SbNTe [P21/c], +1% biaxial strain in the (001) plane
functional: GW (G₀W₀@r2SCAN)
remark: doubtful: the cells may differ in a second way, such as a distortion that only some of them made, so their differences needn't come from the stated change
calculated band gap: 1.59 eV

Cd2OSe [P3m1], at p = 1 GPa
functional: LDA
volume: 20.5 Å³/atom

InGaTe2 [P4/mmm], at 1.5 GPa
functional: r2SCAN
lattice constant a: 4.245 Å
lattice constant c: 6.024 Å
density: 6.727 g/cm³
mean distance to the nearest neighbour: 3.002 Å
shortest distance from Ga to its first shell of neighbours: 3.002 Å
longest distance from Ga to its first shell of neighbours: 3.012 Å

Al4Si [I4/m]
functional: HSE06
density of states within about 0.2 eV of the Fermi level: 0.373 states/eV per atom

Ag4MgP2 [P42/mnm]
functional: PET-OMAD-S (machine-learned potential)
remark: without LO-TO splitting
highest zone-center phonon frequency: 375 cm-1

MoWN2 [P-6m2]
functional: PET-OMAD-S (machine-learned potential)
volume: 11.5 Å³/atom

SnZrSSe3 [P3m1], at p = 1.5 GPa
functional: DD-RSH-CAM+SOC
calculated smallest direct gap: 1.664 eV

Si3P4 [Fd-3m]
functional: PET-MAD-S 1.6 (machine-learned potential)
formation energy: -0.01 eV/atom

Hg2CdSeTe2 [P3m1]
functional: Stillinger-Weber (force field)
volume: 31.9 Å³/atom

InAgPdPt [Pmmm]
functional: HSEsol
volume: 16.1 Å³/atom

Mo2WS5Te [Cm]
functional: r2SCAN
remark: doubtful: it includes the strain energy of another functional's geometry
formation energy: -0.83 eV/atom

AuNO3 [R-3c]
functional: PBEsol
volume: 13.1 Å³/atom

aluminium phosphide [P42/mnm], -1.5% axial strain in the [001] direction
functional: r2SCAN
mean transverse strain: 0.470 %

wurtzite-derived beryllium silicon nitride, -0.8% biaxial strain parallel to (001)
functional: PBEsol
lowest optical phonon at the zone centre (negative if imaginary): 286.6 cm⁻¹
mean electronic relative permittivity: 4.597
long-wavelength refractive index (mean over directions): 2.144

CdHg3Se2Te2 [R3m]
functional: Stillinger-Weber (force field)
volume: 30.8 Å³/atom

WMn2Ga [Fm-3m]
functional: r2SCAN
volume: 14.2 Å³/atom

AlIn3Sb2As2 [R3m], -1.2% biaxial strain parallel to (0001)
functional: r2SCAN
strain normal to the (0001) plane: 0.682 %

CuCaBa [P4/nmm]
functional: HSEsol+SOC
calculated band gap: 0.00 eV

MoHf2N3 [Immm]
functional: r2SCAN
formation energy: -1.38 eV/atom

PbRb2BrI3 [Immm]
functional: HSE06
calculated band gap: 2.43 eV

Al3RhIr2Mg3 [P-62m]
functional: r2SCAN
volume: 15.4 Å³/atom

Pt3W [Pm-3m], fixed WNi3 cell
functional: r2SCAN
lowest optical phonon at the zone centre (negative if imaginary): 199.1 cm⁻¹

L10 iron platinum, fixed RuPt cell
functional: WC
calculated band gap: 0.00 eV

ZnCuPb2O4 [P4/mmm]
functional: PBEsol
density of states within about 0.2 eV of the Fermi level: 0.106 states/eV per atom

In2ZnS2Se2 [P1]
functional: PBEsol
formation energy: -0.60 eV/atom

AlCuIrHf [F-43m]
functional: HSE06
formation energy: -0.75 eV/atom

AlZnIr2 [P4/mmm]
functional: r2SCAN-L
density of states within about 0.2 eV of the Fermi level: 0.215 states/eV per atom

indium monoselenide [C2/m], +1.5% biaxial strain parallel to (100)
functional: r2SCAN+D3(BJ)
remark: doubtful: it relaxed to a cell whose proportions differ from the given one's by over 8%
lowest optical phonon at the zone centre (negative if imaginary): 63.19 cm⁻¹

Pt4Ti [I4/m]
functional: optB88-vdW
calculated band gap: 0.00 eV

BiCdMgK3O6 [C2]
functional: r2SCAN
formation energy: -1.67 eV/atom

Sn2Pb2SeTe3 [R3m], +1% biaxial strain parallel to (0001)
functional: rev-vdW-DF2
calculated smallest direct gap: 0.275 eV

PdNi5Na4 [Cm]
functional: HISS
remark: doubtful
volume: 20.3 Å³/atom